First-principles data

At the r2SCAN+U level, LiFe(HPO3)2 (I-42d) shows a mean Bader charge (Li) of 0.91 e, a mean Bader charge (Fe) of 2.06 e, a mean Bader charge (H) of -0.57 e, a mean Bader charge (P) of 3.67 e and a mean Bader charge (O) of -1.53 e.